Calculations on K2TeSe2 (Pmmn) with r2SCAN yield a mass per unit volume of 3.75 g/cm^3, an energy above the convex hull of competing phases of 15 meV per atom and an E_coh per atom of 2.76 eV/atom. With r2SCAN, we obtain for TlBi2F7 (Cm) a mass per unit volume of 7.58 g/cm^3, an energy above the convex hull of competing phases of 47 meV per atom and an E_coh per atom of 3.72 eV/atom. With r2SCAN, we obtain for Li4(O2)F3 (R-3m) a mass per unit volume of 2.60 g/cm^3, an energy above the convex hull of competing phases of 25 meV per atom, an E_coh per atom of 4.04 eV/atom and a DOS at the Fermi level of 0.08 per eV per atom. Calculations on Lu2IrPd (Fm-3m) with r2SCAN yield a mass per unit volume of 14.00 g/cm^3, an energy above the convex hull of competing phases of -51 meV per atom, an E_coh per atom of 5.96 eV/atom and a DOS at the Fermi level of 0.41 per eV per atom. Calculations on Cs5Ag3Cl4 (P-3m1) (no spin) with vdW-DF3-opt2 yield a mass per unit volume of 4.14 g/cm^3 and a DOS at the Fermi level of 0.132 per eV per atom. Calculations on ScBH (R-3m) with r2SCAN yield a mass per unit volume of 3.34 g/cm^3, an energy above the convex hull of competing phases of 56 meV per atom, an E_coh per atom of 4.95 eV/atom and a DOS at the Fermi level of 0.28 per eV per atom. With r2SCAN+rVV10, we obtain for Li2Si4O9 (R-3) a mass per unit volume of 2.18 g/cm^3, an energy above the convex hull of competing phases of 44 meV per atom and an E_coh per atom of 6.11 eV/atom. Calculations on Cs2RhH5 (P4/mmm) with r2SCAN yield a mass per unit volume of 3.86 g/cm^3, an energy above the convex hull of competing phases of 89 meV per atom and an E_coh per atom of 2.59 eV/atom. Calculations on HgPSe2S (P-1) with rev-vdW-DF2 yield a mass per unit volume of 5.56 g/cm^3 and an energy above the convex hull of competing phases of -3 meV per atom. Calculations on CaPb4Er4S11 (C2/m) with PBEsol yield a mass per unit volume of 6.58 g/cm^3. Calculations on CsTaF6 (R-3) with r2SCAN+rVV10 yield a mass per unit volume of 5.18 g/cm^3, an energy above the convex hull of competing phases of -62 meV per atom and an E_coh per atom of 5.37 eV/atom. Calculations on Be2Zn (Fd-3m) with r2SCAN yield a mass per unit volume of 4.70 g/cm^3, an E_coh per atom of 2.98 eV/atom and a DOS at the Fermi level of 0.112 per eV per atom. Calculations on SrHgSi (P6_3/mmc) with r2SCAN yield a mass per unit volume of 6.68 g/cm^3, an energy above the convex hull of competing phases of 11 meV per atom, an E_coh per atom of 2.80 eV/atom and a DOS at the Fermi level of 0.19 per eV per atom. With r2SCAN, we obtain for TiIrBe2 (Fm-3m) a mass per unit volume of 9.47 g/cm^3, an energy above the convex hull of competing phases of 134 meV per atom, an E_coh per atom of 5.45 eV/atom and a DOS at the Fermi level of 0.30 per eV per atom. With r2SCAN+rVV10, we obtain for Mn2Cr2Te5 (R-3m) a mass per unit volume of 6.31 g/cm^3, an energy above the convex hull of competing phases of 58 meV per atom, an E_coh per atom of 3.44 eV/atom and a DOS at the Fermi level of 0.20 per eV per atom. With r2SCAN, we obtain for K3Cu3P2 (R-3m) a mass per unit volume of 3.32 g/cm^3, an energy above the convex hull of competing phases of -48 meV per atom and an E_coh per atom of 3.04 eV/atom.